Simulation summary

Task: estimate the DFT-PBE result for delafossite PdCoO₂ (R3̄m).
Answer: ⟨v_F⟩ 5.641 10⁵ m/s

Q: What does HSEsol give for MgCdZn₃Se₅ (100) (Imm2) (6.1 Å slab)?
A: The calculated band gap E_g is 2.63 eV.

Q: What does DFT-PBEsol give for a neutral vacant Se site (Va(Se)) (site 4 of 6) in a sheet of BiSb₃Se₆ (20 atoms per supercell)?
A: The electron work function is 4.74 eV.

Q: What does DFT-PBE give for ScSbSeTe2 (R3m) (remark: doubtful: it includes the strain energy of another functional's geometry)?
A: The E_form is -0.75 eV atom⁻¹.

Task: estimate the DFT (LDA) result for InAl₂As₃ (100) (I4̄m2) (6.1 Å slab).
Answer: calculated band gap E_g 0.17 eV

Task: estimate the DFT-PBE result for a (101̄0)-cut slab of Co (thickness ≈ 11 Å, Ru substituted for the outermost Co).
Answer: electron work function 4.88 eV

Task: estimate the DFT-PBE result for the (110) surface of Pb5SeTe4 (I4/mmm) (12.8 Å film) (remark: doubtful: it includes the strain energy of another functional's geometry).
Answer: γ_surf 0.09 J m-2

Task: estimate the DFT-PBEsol result for Zn₃Hg₃S₄Se₂ (P1).
Answer: ΔE_mix vs. Cm Hg₃S₂Se and Cm Zn₃S₂Se 18.04 meV/atom

Q: What does DFT-r2SCAN give for the (110) surface of Cs2BrI (P4/mmm) (9.3 Å film)?
A: The CBM depth below vacuum is 1.02 eV.

Q: What does PET-OMat-S (machine-learned potential) give for the (001) surface of orthorhombic PtSi (Pnma) (12.0 Å film)?
A: The γ_surf is 1.38 J m-2.

Task: estimate the DFT-PBE result for N at the O position (N(O)) (next to 1 Sc and 2 Ta) in ScTaO₄ (I4̄m2) (1/20 substitution).
Answer: calculated widest gap in the density of states around E_F 1.486 eV and calculated HOMO-LUMO energy gap ΔE_HL 0.625 eV

Task: estimate the DFT-PBEsol result for the (001) surface of Pt3Au (C2/c) (6.9 Å film).
Answer: γ_surf 1.67 J m-2

Q: What does DFT-PBE give for Ge₃Si₃N₈ (Pm)?
A: The mean atomic volume is 11.6 Å³ per atom.

Task: estimate the DFT-PBEsol result for the (0001) facet of karelianite (V₂O₃) (4.7 Å slab).
Answer: average DOS within approximately ±0.2 eV of the Fermi level 0.722 states/eV per atom and spin polarization near the Fermi level 65.45 %

Q: What does DFT-PBE give for rhombohedral Bi (112̄0) (6.9 Å slab)?
A: The average nearest-neighbor distance ⟨d_NN⟩ is 2.948 angstrom, the film thickness (nucleus to nucleus) is 4.291 angstrom and the minimum interatomic distance is 2.856 angstrom.

Task: estimate the PBE+D3(BJ) result for Mo₄S₃Se₂Te₃ (Pm).
Answer: lattice parameter a 5.689 angstrom, lattice constant b 3.313 angstrom, unit cell dimension c 13.10 angstrom, crystallographic density D_x 6.874 g cm⁻³, average nearest-neighbor distance ⟨d_NN⟩ 2.495 angstrom and conventional unit-cell parameter β 92.53 deg

Q: What does DFT-PBE give for Ta₂VC₃ (110) (I4/mmm) (4.4 Å slab) (remark: doubtful: the k-mesh, or the interpolation on it, may be too coarse)?
A: The average DOS within approximately ±0.2 eV of the Fermi level is 0.449 states/eV per atom.

Q: What does r2SCAN+rVV10 give for a two-dimensional structure of SnPtSe₄ (C2/m) (2-layer slab)?
A: The effective mass of electrons is 0.43 m₀.

Q: What does DFT (LDA) give for a neutral vacant Co site (Va(Co)) in Co₃NiSi₈ (Pm3̄m) (24-atom cell, μ_i = μ_i(pure element)) (remark: doubtful: it includes the strain energy of another functional's geometry)?
A: The formation enthalpy is 3.14 eV.

Task: estimate the DFT-PBEsol result for WSnTeSe3 (C2/m).
Answer: E_form -0.23 eV atom⁻¹

Task: estimate the r2SCAN+rVV10 result for In substituting for Sn (next to 1 S and 5 Se) in Sn2SSe3 (P21/m) (25% In) (remark: doubtful: it relaxed to a cell whose proportions differ from the given one's by over 8%).
Answer: calculated widest gap in the density of states around E_F 0.717 eV and calculated HOMO-LUMO energy gap ΔE_HL 0.000 eV

Task: estimate the DFT-PBEsol result for WMo₃ (Immm).
Answer: lattice parameter a 3.131 angstrom, lattice constant b 4.438 angstrom, unit cell dimension c 8.870 angstrom, crystallographic density D_x 12.71 g cm⁻³, average nearest-neighbor distance ⟨d_NN⟩ 2.714 angstrom and minimum interatomic distance 2.714 angstrom

Q: What does DFT-PBEsol give for o-HfO₂ (100) (Pca2₁) (5.2 Å slab)?
A: The ionization potential (IP) is 3.94 eV.

Q: What does DFT-r2SCAN give for Te at the P position (Te(P)) in Ir₂P (Fm3̄m) (1/8 substitution)?
A: The energy of substitution is 3.09 eV.

Q: What does PBE+D3 give for rock-salt CsCl (Fm-3m)?
A: The calculated band gap E_g is 4.88 eV.
Experimentally, CsCl (Pm-3m) has a band gap of 8.0 eV.

Q: What does DFT (LDA) give for RbScO₂ (112̄0) (R3̄m) (8.0 Å slab)?
A: The calculated minimum direct energy gap is 2.367 eV.

Task: estimate the HSE06@PBE result for SrAlGeH (P3m1).
Answer: calculated minimum direct energy gap 1.728 eV

Task: estimate the WC result for the (001) surface of NiSbSe (P213) (6.0 Å film).
Answer: electron work function 4.58 eV

Q: What does DFT-PBEsol give for YRu₂P₂ (100) (I4/mmm) (4.0 Å slab)?
A: The γ_surf is 2.16 J m-2.

Q: What does DFT-PBE give for rocksalt TaC (Fm3̄m) (remark: doubtful)?
A: The average DOS within approximately ±0.4 eV of the Fermi level is 0.302 states/eV per atom.

Q: What does DFT-PBEsol give for Al at the Ge position (Al(Ge)) in GeSiO₄ (C222₁) (1/4 substitution)?
A: The total spin magnetic moment of the cell is 0.999 μ_B and the maximum site-projected spin moment is 0.141 μ_B.

Q: What does DFT (LDA) give for NaBiS₂ (112̄0) (R3̄m) (8.0 Å slab)?
A: The γ_surf is 0.59 J m-2.